According to PET-OMat-S (machine-learned potential), CsKZn2Sb2 (P-3m1) has a lowest zone-center optical phonon frequency (negative if imaginary) of 34.02 1/cm. At the r2SCAN level, tetragonal ordered CdSe0.5Te0.5 (P-4m2, #115) shows a lowest zone-center optical phonon frequency (negative if imaginary) of 37.29 1/cm.